Task: estimate the PET-OMat-S+D3(BJ) (machine-learned potential) result for a (100)-oriented surface of monoclinic magnesium metasilicate [C2/m] (15.5-Å-thick slab).
Answer: specific surface energy 1.29 J/m^2

Task: estimate the HSE06@PBE result for a (010)-oriented surface of monoclinic ordered Mg0.25Cd0.25Zn0.5O [Cm] (6.8-Å-thick slab).
Answer: theoretical minimum direct band gap 2.994 eV

Q: What does PBE give for a (010)-oriented surface of orthorhombic WCoP [Pnma] (7.5-Å-thick slab)?
A: The average nearest-neighbor distance is 2.298 angstrom, the film thickness (nucleus to nucleus) is 5.845 angstrom and the shortest interatomic distance d_min is 2.215 angstrom.

Q: What does HSE06@PBE give for rhombohedral LuAP [R32]?
A: The theoretical band gap is 6.37 eV.

Task: estimate the PBEsol result for a (10-10)-oriented surface of Na3As-type lithium phosphide (7.3-Å-thick slab).
Answer: specific surface energy 1.39 J/m^2

Task: estimate the PBEsol result for a (11-20)-oriented surface of rhombohedral ordered Cd0.75Hg0.25Se0.25Te0.75 [R3m] (6.8-Å-thick slab).
Answer: average nearest-neighbor distance 2.715 angstrom, film thickness (nucleus to nucleus) 5.064 angstrom and shortest interatomic distance d_min 2.591 angstrom

Task: estimate the PBE result for As substituting for S in CdZnSeS [I212121] (1 in 8).
Answer: length of lattice vector a 5.775 angstrom, unit cell dimension b 5.776 angstrom, c 11.94 angstrom, average nearest-neighbor distance at the 4-coordinate dopant site 2.532 angstrom and volume change per atom 0.745 %

Q: What does PBE give for a (11-20)-oriented surface of rhombohedral ordered HgS0.2Se0.4Te0.4 [R3m] (4.5-Å-thick slab)?
A: The specific surface energy is 0.06 J/m^2.

Task: estimate the PBE+D3(BJ) result for vanadium replacing Ti in trigonal TiHf2Se6 [P-3m1] (1 in every 4 substituted) (remark: doubtful).
Answer: M_tot per cell 1.353 μB and largest atomic spin magnetic moment 1.238 μB

Q: What does PBEsol give for the (11-20) surface of HfWN2 [P-6m2] (5.8 Å film)?
A: The specific surface energy is 2.71 J/m^2.

Task: estimate the PBE result for tetragonal ordered Sn0.75Ge0.25O2 [I-42m].
Answer: heat of formation -1.50 eV per atom

Task: estimate the LDA result for a neutral Si vacancy defect (v_Si) (site 3 of 4) in trigonal ordered Ge0.5Si2Sn0.5C2 [P3m1] (vs. pure elements, 30 atoms/cell) (remark: doubtful: it includes the strain energy of another functional's geometry).
Answer: formation energy E_f 6.07 eV